Computed values

When MnVRh2 in P4/mmm, no. 123 ((2,2) superlattice) is calculated with PBEsol (remark: not the ground state), the cell volume per atom is 12.8 Å3/atom. We ran PBEsol on RhPt2 in I4/mmm, no. 139 and found that its cell volume per atom is 14.5 Å3/atom.